Computed values

antipolar orthorhombic (Pbca) Hf0.5Zr0.5O2 doped with 6.25 cat.% Ti, clamped to the polar phase's (111) plane at -3% biaxial strain, in its own lowest orientation, one quasi-random Hf15Zr15Ti2O64 cell by r2SCAN (remark: not checked against measurements) → energy relative to the polar Pca21 film -23.8 meV per formula unit
tetragonal polymorph of ZrO2 (P42/nmc) with silicon replacing 6.25% of the host cations, clamped to the polar phase's (111) plane at -2% biaxial strain, in its own lowest orientation, one quasi-random Zr30Si2O64 cell by r2SCAN+rVV10 (remark: this method missed its lab check; the polar phase is strongly distorted) → energy relative to the polar Pca21 film -71.9 meV per formula unit
antipolar orthorhombic (Pbca) Hf0.5Zr0.5O2 with Ge on 6.25% of the cation sites, clamped to the polar phase's (111) plane at +2% biaxial strain, in its own lowest orientation, one quasi-random Hf15Zr15Ge2O64 cell by r2SCAN+rVV10 (remark: not checked against measurements) → energy relative to the polar Pca21 film 36.5 meV per formula unit
polar orthorhombic (Pca21) ZrO2 with Y on 6.25% of the cation sites and compensating vacancies on 1.56% of the O sites, clamped to the polar phase's (001) plane at -1% biaxial strain, in its own lowest orientation, one quasi-random Zr30Y2O63 cell by LDA (remark: not checked against measurements) → energy relative to the polar Pca21 film 0.0 meV per formula unit
antipolar orthorhombic (Pbca) HfO2, clamped to the polar phase's (001) plane at -3% biaxial strain, in its own lowest orientation by r2SCAN+rVV10 (remark: not checked against measurements) → energy relative to the polar Pca21 film -99.4 meV per formula unit
polar orthorhombic (Pca21) ZrO2 with Ba on 3.12% of the cation sites and compensating vacancies on 1.56% of the O sites, clamped to the polar phase's (111) plane at +3% biaxial strain, in its own lowest orientation, one quasi-random Zr31BaO63 cell by LDA (remark: not checked against measurements) → energy relative to the polar Pca21 film 0.0 meV per formula unit
antipolar orthorhombic (Pbca) HfO2 with Al on 6.25% of the cation sites and compensating vacancies on 1.56% of the O sites, clamped to the polar phase's (001) plane at -1% biaxial strain, in its own lowest orientation, one quasi-random Hf30Al2O63 cell by r2SCAN+rVV10 (remark: not checked against measurements) → energy relative to the polar Pca21 film -9.9 meV per formula unit
monoclinic (P21/c) HfO2 with Si on 6.25% of the cation sites, clamped to the polar phase's (001) plane at -2% biaxial strain, in its own lowest orientation, one quasi-random Hf30Si2O64 cell by r2SCAN+rVV10 (remark: not checked against measurements) → energy relative to the polar Pca21 film -32.6 meV per formula unit
polar orthorhombic (Pca21) Hf0.5Zr0.5O2 with Sc on 6.25% of the cation sites and compensating vacancies on 1.56% of the O sites, clamped to the polar phase's (111) plane at -3% biaxial strain, in its own lowest orientation, one quasi-random Hf15Zr15Sc2O63 cell by r2SCAN (remark: not checked against measurements) → energy relative to the polar Pca21 film -1.6 meV per formula unit
polar orthorhombic (Pca21) ZrO2 with Al on 6.25% of the cation sites and compensating vacancies on 1.56% of the O sites, clamped to the polar phase's (001) plane at +2% biaxial strain, in its own lowest orientation, one quasi-random Zr30Al2O63 cell by r2SCAN+rVV10 (remark: not checked against measurements; the polar phase is strongly distorted) → energy relative to the polar Pca21 film -10.8 meV per formula unit
antipolar orthorhombic (Pbca) ZrO2 doped with 6.25 cat.% Ti, clamped to the polar phase's (001) plane at -1% biaxial strain, in its own lowest orientation, one quasi-random Zr30Ti2O64 cell by HSE06 on r2SCAN+rVV10 geometries (remark: not checked against measurements) → energy relative to the polar Pca21 film -9.0 meV per formula unit
non-polar orthorhombic (Pbcn) HfO2 with Mg on 3.12% of the cation sites and compensating vacancies on 1.56% of the O sites, clamped to the polar phase's (001) plane at -2% biaxial strain, in its own lowest orientation, one quasi-random Hf31MgO63 cell by PBEsol (remark: not checked against measurements) → energy relative to the polar Pca21 film 43.1 meV per formula unit
Hf0.5Zr0.5O2 (monoclinic, P21/c), clamped to the polar phase's (111) plane at +3% biaxial strain, in its own lowest orientation, one quasi-random Hf16Zr16O64 cell by PBEsol (remark: not checked against measurements) → energy relative to the polar Pca21 film -57.7 meV per formula unit
antipolar orthorhombic (Pbca) Hf0.5Zr0.5O2 with Y on 6.25% of the cation sites and compensating vacancies on 1.56% of the O sites, clamped to the polar phase's (001) plane at +2% biaxial strain, in its own lowest orientation, one quasi-random Hf15Zr15Y2O63 cell by r2SCAN+rVV10 (remark: not checked against measurements) → energy relative to the polar Pca21 film -22.3 meV per formula unit
P21/c monoclinic phase of HfO2 with Ca dopants at 3.12% of cation sites and charge-neutralizing O vacancies at 1.56% of sites, clamped to the polar phase's (001) plane at +2% biaxial strain, in its own lowest orientation, one quasi-random Hf31CaO63 cell by PBEsol (remark: not checked against measurements) → energy relative to the polar Pca21 film -85.2 meV per formula unit
polar orthorhombic (Pca21) ZrO2 with Ge on 6.25% of the cation sites, clamped to the polar phase's (001) plane at +1% biaxial strain, in its own lowest orientation, one quasi-random Zr30Ge2O64 cell by PBEsol (remark: not checked against measurements) → energy relative to the polar Pca21 film -3.8 meV per formula unit
antipolar orthorhombic (Pbca) Hf0.5Zr0.5O2 doped with 3.12 cat.% Ca, charge-compensated by oxygen vacancies on 1.56% of the O sites, clamped to the polar phase's (001) plane at -3% biaxial strain, in its own lowest orientation, one quasi-random Zr16Hf15CaO63 cell by HSE06 on r2SCAN+rVV10 geometries (remark: not checked against measurements) → energy relative to the polar Pca21 film -84.4 meV per formula unit
antipolar orthorhombic (Pbca) Hf0.5Zr0.5O2 doped with 6.25 cat.% La, charge-compensated by oxygen vacancies on 1.56% of the O sites, clamped to the polar phase's (111) plane at -1% biaxial strain, in its own lowest orientation, one quasi-random Hf15Zr15La2O63 cell by r2SCAN (remark: not checked against measurements) → energy relative to the polar Pca21 film -5.2 meV per formula unit
tetragonal polymorph of Hf0.5Zr0.5O2 (P42/nmc) with cerium replacing 6.25% of the host cations, clamped to the polar phase's (001) plane at -1% biaxial strain, in its own lowest orientation, one quasi-random Hf15Zr15Ce2O64 cell by HSE06 on r2SCAN+rVV10 geometries (remark: the same calculation in r2SCAN+rVV10 missed its lab check) → energy relative to the polar Pca21 film 41.4 meV per formula unit
ZrO2 in space group Pca2₁ (No. 29), clamped to the polar phase's (001) plane at +1% biaxial strain, in its own lowest orientation by PBEsol (remark: not checked against measurements) → energy relative to the polar Pca21 film -3.9 meV per formula unit
ZrO2 in the tetragonal P42/nmc structure with Sr replacing 3.12% of the cations, charge-balanced by vacancies on 1.56% of the O sites, clamped to the polar phase's (001) plane at -2% biaxial strain, in its own lowest orientation, one quasi-random Zr31SrO63 cell by HSE06 on r2SCAN+rVV10 geometries (remark: the same calculation in r2SCAN+rVV10 missed its lab check) → energy relative to the polar Pca21 film 18.6 meV per formula unit
Hf0.5Zr0.5O2 in the tetragonal P42/nmc structure with Gd replacing 6.25% of the cations, charge-balanced by vacancies on 1.56% of the O sites, clamped to the polar phase's (111) plane at -3% biaxial strain, in its own lowest orientation, one quasi-random Hf15Zr15Gd2O63 cell by r2SCAN+rVV10 (remark: this method missed its lab check; the tetragonal cell is distorted, and is tetragonal only on average) → energy relative to the polar Pca21 film -37.6 meV per formula unit
antipolar orthorhombic (Pbca) ZrO2 with Mg on 3.12% of the cation sites and compensating vacancies on 1.56% of the O sites, clamped to the polar phase's (001) plane at +3% biaxial strain, in its own lowest orientation, one quasi-random Zr31MgO63 cell by PBEsol (remark: not checked against measurements) → energy relative to the polar Pca21 film -21.5 meV per formula unit
antipolar orthorhombic (Pbca) Hf0.5Zr0.5O2 doped with 6.25 cat.% Al, charge-compensated by oxygen vacancies on 1.56% of the O sites, clamped to the polar phase's (111) plane at 0% biaxial strain, in its own lowest orientation, one quasi-random Hf15Zr15Al2O63 cell by PBEsol (remark: not checked against measurements) → energy relative to the polar Pca21 film -0.5 meV per formula unit